Computed values

[r²SCAN] La8N2P4BiSb (Amm2, #38): N(E) within ~0.4 eV of EF = 0.177 states/eV per atom
[optPBE-vdW] ordered Sc3Ga0.25Al0.75 (P4/mmm, #123), neutral Sc self-interstitial (Sc_i), 32-atom host supercell: N(E) within ~0.4 eV of EF = 1.239 states/eV per atom
[HSE] PtCu2Al (I-4m2, #119): N(E) within ~0.4 eV of EF = 0.274 states/eV per atom
[GGA-PBEsol] AuAg14Bi (Amm2, #38), neutral antisite Bi on the Ag sublattice (Bi_Ag) (site 5 of 7), 32-atom host supercell: N(E) within ~0.4 eV of EF = 0.270 states/eV per atom
[GGA-PBEsol] Ba3Zn4Si4 (C2/m, #12), Al atom occupying a Zn lattice site (Al_Zn) (4-fold site), 1 of 12 replaced: N(E) within ~0.4 eV of EF = 0.371 states/eV per atom
[DFT-LDA] TiVN (P3m1, #156), neutral Ti vacancy (Vac_Ti), 27-atom host supercell: N(E) within ~0.4 eV of EF = 0.692 states/eV per atom
[DFT-LDA] hexagonal Pd2Ge (P-62m, #189), Pb atom occupying a Pd lattice site (Pb_Pd) (11-fold site), 8.33% Pb substitution: N(E) within ~0.4 eV of EF = 0.333 states/eV per atom
[r²SCAN] LuCu2Si2 (I4/mmm, #139), neutral Si vacancy (V_Si), 25-atom host supercell: N(E) within ~0.4 eV of EF = 0.277 states/eV per atom
[r2SCAN+SOC] Zr5AgSn3 (P63/mcm, #193): N(E) within ~0.4 eV of EF = 0.674 states/eV per atom
[GGA-PBEsol] IrNi3Si4 (R3, #146), neutral Si vacancy (V_Si) (next to 2 Ir, 5 Ni and 6 Si), 32-atom host supercell: N(E) within ~0.4 eV of EF = 0.335 states/eV per atom
[MVS] Y4SbAsSe2 (P2/m, #10), neutral antisite As on the Se sublattice (As_Se) (site 1 of 2), 32-atom host supercell: N(E) within ~0.4 eV of EF = 0.299 states/eV per atom
[rVV10] Mo2V2S7Se (P3m1), neutral S vacancy (site 6 of 7), 36-atom cell: N(E) within ~0.4 eV of EF = 0.302 states/eV per atom, spin polarisation near the Fermi level = -29.09 %, net μ_spin per cell = 5.199 μB, largest single-site spin moment (m_max) = 0.787 μB
[HSE] Sc4Ru3Pd (P4/mmm, #123): N(E) within ~0.4 eV of EF = 0.398 states/eV per atom
[GGA-PBEsol] ordered Ta0.625Nb0.375W (Cmm2, #35), Hf atom occupying a Ta lattice site (Hf_Ta) (site 5 of 5), 6.67% Hf substitution: N(E) within ~0.4 eV of EF = 0.778 states/eV per atom
[GFN1-xTB (tight binding)] CaTi2O4 (Cmcm, #63), Sb atom occupying a Ca lattice site (Sb_Ca), 1 of 6 replaced (remark: doubtful): N(E) within ~0.4 eV of EF = 0.955 states/eV per atom
[r2SCAN+D3(BJ)] ZrTi4NbN6 (P3m1): N(E) within ~0.4 eV of EF = 0.397 states/eV per atom
[HISS] Zr4Co7Ge6 (Im-3m, #229), Ga atom occupying a Co lattice site (Ga_Co) (6-fold site), 1 of 14 replaced: N(E) within ~0.4 eV of EF = 0.544 states/eV per atom
[GGA-PBEsol] V5B2Ge (I4/mcm, #140), neutral vanadium vacancy (Vac_V) (14-fold site), 32-atom host supercell: N(E) within ~0.4 eV of EF = 0.530 states/eV per atom
[r²SCAN] NiAs-type titanium monosulphide, In atom occupying a Ti lattice site (In_Ti), 1 of 18 replaced: N(E) within ~0.4 eV of EF = 0.592 states/eV per atom
[MS-B86bl] Sr2Pd4Ga3Al (P-4m2, #115), neutral Sr vacancy (V_Sr), 40-atom host supercell: N(E) within ~0.4 eV of EF = 0.492 states/eV per atom
[TASK] SrAg3Se3 (R-3, #148): N(E) within ~0.4 eV of EF = 0.666 states/eV per atom
[HISS] Sc6BiO12 (R-3, #148), neutral Bi self-interstitial (Bi_i), 38-atom host supercell (remark: doubtful: the average over energy may be far from the value at the Fermi level itself, and can even change the other way): N(E) within ~0.4 eV of EF = 0.067 states/eV per atom
[HSE] MnPt14Pd (P4/mmm, #123), neutral antisite Pd on the Pt sublattice (Pd_Pt) (site 2 of 5), 32-atom host supercell: N(E) within ~0.4 eV of EF = 0.655 states/eV per atom, spin polarisation near the Fermi level = -33.37 %, net μ_spin per cell = 23.54 μB, largest single-site spin moment (m_max) = 4.349 μB
[r²SCAN] In6GaSb7 (C2/m, #12), Sn atom occupying an In lattice site (Sn_In) (site 1 of 3), 1 of 18 replaced: N(E) within ~0.4 eV of EF = 0.562 states/eV per atom
[EV93] WMo2Al8 (C2/m): N(E) within ~0.4 eV of EF = 0.190 states/eV per atom
[optB88-vdW] Nb3S4 (P63/m, #176), Sn atom occupying a Nb lattice site (Sn_Nb), 1 of 12 replaced: N(E) within ~0.4 eV of EF = 0.404 states/eV per atom
[GGA-PBEsol] HfZr3NbN5 (I4mm), neutral Hf-on-Zr antisite (site 2 of 3), 50-atom cell (remark: doubtful): N(E) within ~0.4 eV of EF = 0.357 states/eV per atom
[GGA-PBEsol] TiCu9In2 (R-3m, #166): N(E) within ~0.4 eV of EF = 0.515 states/eV per atom
[GGA-PBEsol] Ba2Pt4Ga3Sb (C222, #21), Y atom occupying a Ba lattice site (Y_Ba), 1 of 6 replaced: N(E) within ~0.4 eV of EF = 0.431 states/eV per atom
[r2SCAN+SOC] Au2Ag (I4/mmm), Li substituting for Ag, 1 in 9: N(E) within ~0.4 eV of EF = 0.268 states/eV per atom
[r²SCAN] Ti2Nb2CN3 (P4/mmm), neutral N-on-C antisite, 32-atom cell: N(E) within ~0.4 eV of EF = 0.438 states/eV per atom
[HSE12s] FrTl2In (P21/m), neutral Tl vacancy (site 2 of 2), 32-atom cell: N(E) within ~0.4 eV of EF = 0.417 states/eV per atom